According to DFT-LDA, Zn2SSe (Cm, monoclinic) has an energy relative to the Cm order with 44% unlike pairs of 1.273 meV/atom.

At the PBEsol+DMFT level, Nd2MnIr2 (C2/m) shows a largest lasting moment of a d shell in the paramagnet of 3.490 μB and a largest instantaneous moment of a d shell of 3.663 μB.